Computed values

We ran optB88-vdW//rev-vdW-DF2 on the reaction Al(dmap)(CH3)2* → Al(CH3)2* + dmap* on Al-terminated θ-CuAl2(001) (dmap: 1-dimethylamino-2-propoxide) (remark: this method puts whole depositions too far uphill) and found that its reaction energy at infinite separation of the adsorbed species is 0.40 eV.